First-principles data

* Sn₄Rh (space group Ccce): PET-OMAD-S (machine-learned potential) B0 72 GPa
* Fe8Zn (space group I4/mmm): PET-OMat-S (machine-learned potential) B0 118 GPa
* ZrSnTe4 (space group Imma): PBEsol B0 28 GPa
* La2Co3RhPt6 (space group C2/m): SevenNet-0 (machine-learned potential) (remark: not the ground state) B0 156 GPa
* Cu₂PdSc₈ (space group C2/m): PBEsol B0 77 GPa
* Hg₆TeS₅ (space group P1): PET-OMAD-S+D3(BJ) (machine-learned potential) B0 37 GPa
* CuNiCo₄ (space group P3m1): r2SCAN B0 209 GPa
* Al₄IrCo₃ (space group Pmmm): HSE06 B0 216 GPa
* Hf₄SbAs₂P (space group P-6m2): MACE-MPA-0 (machine-learned potential) B0 122 GPa
* In₂ScCu₃O₆ (space group C2/m): MACE-MPA-0 (machine-learned potential) B0 120 GPa
* Ga₂PdRhLa (space group P4/nmm): PBEsol B0 119 GPa
* AlGa3S2Se4 (space group P1): PET-MAD-S 1.6 (machine-learned potential) B0 33 GPa
* InMo₃S₃ (space group P6₃/m): PET-MAD-S 1.6 (machine-learned potential) B0 41 GPa
* In₂Cd₄CuNaS₈ (space group Amm2): SevenNet-l3i5 (machine-learned potential) B0 50 GPa
* CuAuSr₂ (space group P2₁/m): PBEsol B0 37 GPa
* Y₄GeBiTe₂ (space group P2/m): r2SCAN B0 62 GPa